Simulation summary

rhombohedral CdHgZn3S5 (space group R3m, rhombohedral), Ga substitutional on Zn (Ga_Zn) (site 1 of 3), 16.7% Ga-doped
functional: r2SCAN meta-GGA
remark: doubtful
total spin moment per cell: 0.103 μ_B
maximum local spin moment: 0.031 μ_B

rhombohedral LaYAl2O6 (space group R32, rhombohedral), Cd substitutional on Al (Cd_Al), sublattice concentration 1/8
functional: DFT-LDA
total spin moment per cell: 1 μ_B
maximum local spin moment: 0.104 μ_B

Mn5O8 (space group C2/m), neutral O interstitial, 26-atom cell
functional: GGA-PBE
remark: doubtful: this method may have relaxed the cell to another structure than the given one
total spin moment per cell: 2 μ_B
maximum local spin moment: 3.605 μ_B

CaH12O6I2 (space group P321), S substituting for I, 1 in 4
functional: vdW-DF-C09
total spin moment per cell: 1 μ_B
maximum local spin moment: 0.651 μ_B

orthorhombic TiGeO4 (space group Cmmm, orthorhombic), neutral Ti monovacancy (V_Ti), supercell size: 24 atoms
functional: vdW-DF
remark: doubtful: the moment doesn't fit the electron count, so bands are partly filled on this k-mesh
total spin moment per cell: 3.527 μ_B
maximum local spin moment: 0.647 μ_B

FeOCl-type TiNBr, S substitutional on Br (S_Br), 12.5% S-doped
functional: revPBE
remark: doubtful: the moment doesn't fit the electron count, so bands are partly filled on this k-mesh
total spin moment per cell: 0.554 μ_B
maximum local spin moment: 0.220 μ_B

Ge2SiN4 (space group I-42d), neutral Ge vacancy, 28-atom cell
functional: DFT-LDA
total spin moment per cell: 4 μ_B
maximum local spin moment: 0.240 μ_B

monoclinic ordered CdSe0.5Te0.5 (space group Cm, monoclinic), Sb substitutional on Se (Sb_Se) (site 3 of 3), 16.7% Sb-doped
functional: PBEsol+D3(BJ)
remark: doubtful
total spin moment per cell: 0.001 μ_B
maximum local spin moment: 0.000 μ_B

orthorhombic ordered Zr1.5Hf1.5N4 (space group Imm2, orthorhombic), neutral Hf monovacancy (V_Hf) (6-fold site), supercell size: 28 atoms
functional: GGA-PBE
remark: doubtful: the moment doesn't fit the electron count, so bands are partly filled on this k-mesh
total spin moment per cell: 1.87 μ_B
maximum local spin moment: 0.288 μ_B

trigonal Mg2ZnO3 (space group P-3m1, trigonal), Ga substitutional on Zn (Ga_Zn), sublattice concentration 1/4
functional: GGA-PBE
remark: doubtful
total spin moment per cell: 0.108 μ_B
maximum local spin moment: 0.037 μ_B

tetragonal Ba2ZrSnO6 (space group P4/mmm, tetragonal), Bi substitutional on Zr (Bi_Zr), sublattice concentration 1/4
functional: vdW-DF-cx
remark: doubtful
total spin moment per cell: 0.000 μ_B
maximum local spin moment: 0.000 μ_B

monoclinic ordered Ga0.2Al0.8As (space group Cm, monoclinic), neutral Al self-interstitial (Al_i), supercell size: 30 atoms
functional: GGA-PBE
remark: doubtful
total spin moment per cell: 0.334 μ_B
maximum local spin moment: 0.020 μ_B

trigonal ordered AlSe0.5S0.5 (space group P3m1, trigonal), Br substitutional on S (Br_S) (site 2 of 4), sublattice concentration 1/12
functional: PBE+D3(BJ)
remark: doubtful
total spin moment per cell: 0.381 μ_B
maximum local spin moment: 0.014 μ_B

monoclinic Pb2ZrTiO6 (space group Pm, monoclinic), N substitutional on O (N_O) (next to 2 Zr), sublattice concentration 1/18
functional: GGA-PBE
total spin moment per cell: 1 μ_B

WMoTe4 (space group P-6m2), neutral H interstitial, 24-atom cell
functional: PBE+D3(BJ)
remark: doubtful
total spin moment per cell: 0.131 μ_B
maximum local spin moment: 0.032 μ_B

rhombohedral ordered Sc0.6Al0.4N (space group R-3m, rhombohedral), neutral Al monovacancy (V_Al), supercell size: 40 atoms
functional: GGA-PBE
remark: doubtful: the moment doesn't fit the electron count, so bands are partly filled on this k-mesh
total spin moment per cell: 2.018 μ_B
maximum local spin moment: 0.327 μ_B